First-principles data

At the r²SCAN + spin-orbit coupling level, tricalcium diborate (space group P-1, No. 2) shows a spin-orbit-induced spin splitting in the valence band of 0.00 meV, a spin-splitting coefficient α_VB of 0.00 eV Å, a SOC-induced conduction-band spin splitting of 0.00 meV and a k-linear conduction-band spin-splitting coefficient of 0.00 eV Å.